Calculated properties

The reaction Ru(dmbd)(CO)3 → Ru(dmbd)(CO)2* + CO (Ru(dmbd)(CO)3 = tricarbonyl(2,3-dimethylbutadiene)ruthenium) at a full inhibitor layer of butylphosphonic acid (bound by BuPO3H2 + OH* → PC4H10O3* + H2O; 3.4 per nm²), less one molecule per cell, on amorphous SiO2 with 4.1 OH/nm² (A = 1.45 nm², P = 10 Pa) was studied in transition-state theory on ωB97M-V//r2SCAN+rVV10 (remark: not checked against measurements; a spectator ligand has slipped on or left its metal; from a constrained structure, not a true saddle; one patch of a glass that a learned potential made; the constraint may raise the top; the slab has a lower form; the true top may be higher; with estimated vibrations), where its log₁₀ of the net reaction rate per surface site (s⁻¹) at 150 °C, side reactions ignored equals -22.2, its log₁₀ of the net reaction rate per surface site (s⁻¹) at 250 °C, side reactions ignored equals -18.1 and its log₁₀ of the net reaction rate per surface site (s⁻¹) at 350 °C, side reactions ignored equals -15.3.